DFT results

La3Pd2Cu3 (Cmcm) by DFT (r2SCAN) -> imaginary dielectric function ε2 (interband only) at 3 eV 12, imaginary dielectric function ε2 (interband only) at 5 eV 6.2
CrFe2Ru (P4/mmm, tetragonal) by DFT (r2SCAN) -> imaginary dielectric function ε2 (interband only) at 3 eV 23, imaginary dielectric function ε2 (interband only) at 5 eV 7.7